First-principles data

Compound & Symmetry & Case & Method & Remark & Result \\
\hline
gaseous SiH3(dmae) & - & dmae: 2-dimethylaminoethoxo & PBE0-D3(BJ) & - & dipole moment μ 3.39 D; HOMO energy level -6.74 eV; calculated ε$_{LUMO}$ − ε$_{HOMO}$ 6.44 eV; ZPVE 448.3 kJ mol⁻¹; standard molar entropy at 298 K 390 J/(mol K); harmonic wavenumber of the strongest infrared band 2196 cm⁻¹ \\
amorphous In-Ga-Zn-O (In:Ga:Zn = 1:4:1) & - & O atom (bonded to 4 Ga; 2.56 Å from the defect) at an O vacancy (charge +2; the missing O was bonded to 1 In and 2 Ga; nearest metals Ga at 2.1 Å, Ga at 2.3 Å, Ga at 2.5 Å, In at 2.9 Å and Ga at 2.9 Å) & r²SCAN & not checked against measurements; a learned potential made the glass; without the cell's charged background, about 0.2 eV higher per unit of positive charge; with the core hole its sign may differ & initial-state O 1s core-level binding energy shift relative to the O average in the defect-free film 0.61 eV; initial-state O 1s core-level shift (CLS) from the same atom's binding energy in the pristine structure 0.49 eV \\
the gas-phase dissociative ionization e⁻ + Ir(O)H2 → IrH2 + O⁺ + 2 e⁻ & - & - & r2SCAN-D4//ωB97X-D3(BJ) & not checked against measurements & reaction threshold energy from thermochemistry at 0 K 18.64 eV \\
pristine (0001) facet of Co & - & ordered monolayer of the phosphonic acid C8H19O3P (R-PO(OH)2 → RPO3H* + ½ H2, R = octyl), surface density 3.17 molecules per nm², 1 in each cell & rev-vdW-DF2 & this kind of calculation missed its lab check; such changes were mostly too negative & change in work function after coating (Δφ) -1.08 eV \\
an isolated pair of neutral B and Sc atoms & - & lowest electronic state found, classical scattering by the repulsive part of the potential, by centre-of-mass energy & scalar-relativistic Hartree-Fock & not checked against measurements & momentum-transfer cross section at 100 eV 1.92 Å²; momentum-transfer cross section at 300 eV 1.04 Å²; momentum-transfer cross section at 1000 eV 0.417 Å²; momentum-transfer cross section at 3000 eV 0.160 Å² \\
the aqueous equilibrium [NbO(OH)4(H2O)]⁻ + C2H4O2 ⇌ [NbO(C2H3O2)(OH)3(H2O)]⁻ + H2O & - & ligand, in any protonation state: acetate & LC-ωPBE-D3(BJ)/SMD//B3LYP-D4 with no outer waters & not checked against measurements, and ωB97M-V/SMD's mean absolute error on binding constants is 8.1 log units & log_10 K (25 °C) 5.4 \\
Cl-covered Pt(111) at a coverage of 11.2 Cl atoms/nm², starting from the clean surface & - & removal of one surface atom as PtCl4(g), 0.80 nm² slab cell & RPBE//r2SCAN+rVV10 & not checked against measurements; a rebuilt layer, which a real surface needn't reach; an upper bound & energy of removal at the most favourable site found, using surface ligands where any are needed 0.71 eV \\
Mo adatom on Au(100) & - & - & transition-state theory on r2SCAN+rVV10 & this method missed its lab check on barriers; the adatom is metastable, as it's lower once it enters or rearranges the surface; functionals disagree on its spin & hopping rate per path in the easiest direction at 25 °C 0.66 s⁻¹; hopping rate per path in the easiest direction at 100 °C 230 s⁻¹; hopping rate per path in the easiest direction at 250 °C 190000 s⁻¹; hopping rate per path in the easiest direction at 400 °C 7.8e+06 s⁻¹ \\
beta-Ga2O3 & C2/m & Zn on Ga's site, charge +1, spin 1, on the Ga site with 4 O at a mean 1.84 Å, about Cs symmetry, nucleus: Ga with 6 O at 1.92 to 2.06 Å, 2.04 Å from the atom with the most spin, mean of 2 alike & PBEsol on HSE06 geometries & the sign means little, as η is near 1 & e²qQ/h for ⁶⁹Ga 10.6 MHz \\
Ta_6 supported on CH$_3$-passivated Si(111), every top-layer Si atom capped by a single CH$_3$ & - & lowest-energy non-flat-lying structure & r2SCAN+rVV10 & - & shortest Ta-Ta distance in the cluster 2.52 Å; shortest interatomic distance to H in the surface 2.19 Å; net Bader charge of the cluster 0.32 e; net Hirshfeld spin moment of the cluster 1.8 μ_B; E$_{adh}$, frozen free-cluster reference (positive = bound) 1.13 eV \\
6-cation-layer brookite TiO$_2$(001) slab in vacuum & - & indexed with a = 9.2 Å, b = 5.4 Å, c = 5.1 Å, coverage of 2 HCl per 50 Å² on each surface & one-shot HSE06 on r2SCAN+rVV10 orbitals and geometries & not checked against measurements; sensitive to the arrangement of H; one-shot gaps come out too wide in this compound; the k-mesh can miss a band edge & bulk-referenced electron affinity (average of the two surfaces) 4.62 eV \\
amorphous In-Ga-Zn oxide (In:Ga:Zn = 1:3:2) & - & Ga atom (neighbours O at 1.82, 1.87 and 1.88 Å; nearest metal Zn at 2.92 Å; 1.76 Å from the defect) with the most spin in its sphere at an O vacancy (charge +1; the missing O was bonded to 3 In and 1 Ga; nearest metals Ga at 1.8 Å, In at 2.4 Å, In at 2.5 Å, In at 2.6 Å and Zn at 3.0 Å) & LAK on r2SCAN geometries & a learned potential made the glass; this form is never the stable one in HSE06 & spin-up minus spin-down s-electron count in the atomic PAW sphere 0.106 electrons; on-site p spin magnetisation within the PAW radius 0.102 electrons; d component of the site-projected spin magnetisation (PAW sphere) 0.001 electrons \\
pristine iridium (111) substrate & - & Cl atom (bonded to Hf, and to Ir of the surface; one of 3 alike) of intact adsorbed HfCl4, adsorbed at an areal density of 0.98/nm² & r2SCAN+rVV10 & - & Cl–Hf bond length 2.51 Å; chlorine–iridium bond distance to the surface 2.46 Å; height h above the top non-H atom of the adsorbate-free slab 2.5 Å \\
the reaction MoI2* + H* → MoI* + HI* on Mo(111) & - & - & rev-vdW-DF2 & this method puts whole depositions too far uphill & reaction energy relative to isolated adsorbed species, without coadsorbate interactions 2.41 eV \\
amorphous Si$_3$N$_4$, surface groups: 4.3 NH$_2$/nm² + 4.3 NH/nm² & - & reaction [C5H7O2]* + HfI4 → I* + [C5H7O2]HfI3 at a full inhibitor layer of acetylacetone (enol) (bound by Hacac + NH2* → C5H7O2* + NH3; 3.4 per nm²), in-plane cell area 1.16 nm² & r2SCAN+rVV10 & one patch of a glass that a learned potential made; the slab has a lower form & interatomic distance between the reacting hafnium and oxygen atoms at the transition state 2.20 Å; interatomic distance between the reacting iodine and silicon atoms at the transition state 3.92 Å; interatomic distance between the reacting hafnium and iodine atoms at the transition state 2.88 Å; interatomic distance between the reacting oxygen and silicon atoms at the transition state 2.81 Å \\
pre-reaction complex of the gas-phase silylation RuF5 + SiH4 → Ru(SiH3)F4 + HF & - & quartet spin state & PBE0-D3(BJ)//ωB97X-D3(BJ) & not checked against measurements & H(298 K) − ΣH(free reactants, 298 K) -69.1 kJ mol⁻¹ \\
sinoite (disilicon dinitride oxide) & - & zinc at the silicon position (Zn$_\text{Si}$), charge +1, spin 3/2, about C1 symmetry, nucleus: N with 2 Si at 1.74 to 1.75 Å and 1 Zn at 1.92 Å, 3.02 Å from the atom with the most spin & HSE06 & not fully relaxed & nitrogen-14 hyperfine interaction tensor eigenvalue closest to zero -3.59 MHz; nitrogen-14 hyperfine interaction tensor eigenvalue with the middle absolute value -4.00 MHz; ¹⁴N HFC tensor principal value of greatest magnitude 33.5 MHz; core-polarization contribution to the ¹⁴N isotropic hyperfine coupling constant -12.3 MHz \\
amorphous In-Ga-Zn-O (In:Ga:Zn = 1:1:4) & - & In atom (bonded to 6 O; 3.50 Å from the defect) at interstitial H (charge -1; as H on metal; nearest metals Zn at 1.7 Å, In at 1.8 Å, Zn at 2.6 Å, Ga at 3.2 Å and Zn at 3.2 Å) & LAK on r2SCAN geometries & such values missed their lab check, which had only other elements; a learned potential made the glass; usually not the lowest form at this charge & C_Q(¹¹⁵In) -344 MHz \\
3C-carborundum & F-43m & indium at the carbon position (In$_\text{C}$), defect conc. 1E20/cm3, q = +2, 3 unpaired e⁻, excl. free-carrier scattering & HSE06 (partly with r2SCAN force constants) + T-matrix and Boltzmann transport & the same calculation in r2SCAN missed its lab check on dopants that give free carriers; the defect's scattering is probably a little low; leaves out scattering by the defect's spin or reorientation; may not be converged in the phonon mesh; from a small supercell, whose images affect the defect strongly & phonon thermal conductivity degradation (T = 300 K) 66 %; excess thermal resistivity at 300 K 3.7 m K/kW \\
polar orthorhombic (Pca21) Hf0.5Zr0.5O2 with Ga on 6.25% of the cation sites and F on 3.12% of the anion sites & - & stress-free, one quasi-random Hf15Zr15Ga2O62F2 cell, lowest unconstrained path found for polarization reversal in 32 formula units & r²SCAN & not checked against measurements & polarisation switching barrier 42.2 meV per formula unit \\
decomposition of surface-bound HCN to surface-bound CN and hydrogen adatom on W(110) & - & - & harmonic transition-state theory on optB88-vdW//rev-vdW-DF2 & the same calculation in rev-vdW-DF2 missed its lab check on barriers & base-10 logarithm of the forward reaction rate constant in s⁻¹ at 200 °C 1.8; base-10 logarithm of the forward reaction rate constant in s⁻¹ at 300 °C 3.8; base-10 logarithm of the forward reaction rate constant in s⁻¹ at 400 °C 5.3; log10 of the reverse rate coefficient in s⁻¹ per surface site at 300 °C, for unit coverages of the reacting species 2.7; base-10 logarithm of the reactive sticking coefficient at 300 °C 0.0 \\
Cl⁻ production by DEA to gas-phase SnCl$_2$(NH$_3$) with SnCl(NH$_3$) as the neutral fragment & - & - & B2GP-PLYP-D3(BJ)//ωB97X-D3(BJ) & not checked against measurements & reaction threshold energy from thermochemistry at 0 K 0.63 eV \\
a-InGaZnO$_4$ & - & Zn atom (bonded to 4 O; 3.39 Å from the defect) at an O vacancy holding one H (charge -1; as H on metal; the missing O was bonded to 2 Ga and 1 Zn; nearest metals Ga at 1.9 Å, Zn at 2.1 Å, Ga at 2.7 Å, Ga at 3.1 Å and Zn at 3.4 Å) & r²SCAN & not checked against measurements; a learned potential made the glass; it may ionize in a larger cell; metals trap two of the electrons, and in HSE06 such forms are almost never as stable as charge +1; without the cell's charged background, about 0.2 eV higher per unit of positive charge; with the core hole its sign may differ & initial-state Zn 1s core-level binding energy shift relative to the Zn average in the defect-free film -0.11 eV; initial-state Zn 1s core-level shift (CLS) from the same atom's binding energy in the pristine structure -0.12 eV \\
gas-phase reaction SnCl4(NMe3) → SnCl4 + NMe3 & - & - & PBE0-D3(BJ) & not checked against measurements & bond dissociation enthalpy (BDE) at 298 K 74.1 kJ mol⁻¹; ΔS$_{rxn}$ at 298 K and 1 bar 172 J/(mol K) \\
O atom in an interstitial site of the asymmetric 86° (8 -9 1 5)/(4 -3 -1 -15) GB in hcp Ru & - & ML-potential energy ranking 2 of 143 (1 = lowest energy), solute loading 0.97 atoms per nm² & LAK + Landauer transport & the same calculation in r2SCAN missed its lab check on pure metals' clean boundaries & solute-induced increase in specific grain boundary resistance 0.032 fΩ m²; AR 0.853 fΩ m²; average reflection probability R for electrons incident from the (8 -9 1 5) grain 55.5 %; average reflection probability R for electrons incident from the (4 -3 -1 -15) grain 61.3 %; ballistic Landauer conductance per unit area 0.6841 ×10¹⁵ S/m² \\
(110) MgO/BeO superlattice in the rock-salt structure & - & P21 structure at zero stress, 4 + 2 cation planes per period, a ≤ b (pseudocubic) & PBEsol on r2SCAN+rVV10 geometries & not checked against measurements & mean Z*$_{aa}$(Mg) 1.98 e; average Mg Born charge Z* parallel to b 1.98 e; average dynamical effective charge of magnesium in the c direction 2.01 e; mean Z*$_{aa}$(Be) 1.63 e; average Be Born charge Z* parallel to b 1.87 e; average dynamical effective charge of beryllium in the c direction 1.78 e \\
OH-terminated amorphous Al$_2$O$_3$ (7.2 OH nm⁻²) & - & reaction Mo(MeCp)(CO)2(NO) → Mo(MeCp)(CO)(NO)* + CO (Mo(MeCp)(CO)2(NO) = dicarbonyl(methylcyclopentadienyl)(nitrosyl)molybdenum), in-plane cell area 1.11 nm² & HSE06-D3(BJ)//r2SCAN+rVV10 & not checked against measurements; one patch of a glass that a learned potential made; the slab has a lower form & reaction energy from the separated reactants to the adsorbed products -0.39 eV; reaction energy including product desorption, relative to the separated reactants -0.17 eV; gaseous product desorption energy 0.21 eV \\
gas-phase ion-pair formation e⁻ + Al(C5Me5) → Al⁺ + C5Me5⁻ + e⁻ & - & - & B2GP-PLYP-D3(BJ)//ωB97X-D3(BJ) & not checked against measurements & reaction threshold energy from thermochemistry at 0 K 8.41 eV \\
O vacancy with added NH near the a-HfO$_2$/a-In$_2$O$_3$ interface & - & at a depth of 0.0 Å in amorphous HfO$_2$ from interface 1 & HSE06 & one site in one model; the passivant doesn't stay bonded at the defect; its depth differs with its charge; this method missed its lab check & isotropic hyperfine coupling constant A$_{iso}$ of the 14N nucleus with the most spin density, charge state +4 17.3 MHz \\
hexagonal Au3 Sr7 & P6$_3$mc & r²SCAN geometry & r2SCAN + Boltzmann transport with a constant mean free path & this method missed its lab check; the bands' parts of the mean Hall coefficient nearly cancel, so unequal scattering could change even its sign & apparent charge-carrier density from the modulus of the mean Hall constant at 295 K 2.13 ×10²² cm⁻³; Hall-effect mobility at 295 K per nm of carrier mean free path 0.735 cm² V⁻¹ s⁻¹ \\
gas-phase reaction GaMe2(OiPr) → GaHMe2 + Me2CO & - & - & ωB97M(2)//PBE0-D3(BJ) & not checked against measurements; the saddle lies below the separated products & single-step barrier height in enthalpy at 298 K 120.1 kJ mol⁻¹ \\
gas-phase dissociation GaMePh⁻ → GaPh + CH3⁻ & - & - & ωB97M-V//ωB97X-D3(BJ) & not checked against measurements & ΔE$_{diss}$(0 K) 2.60 eV \\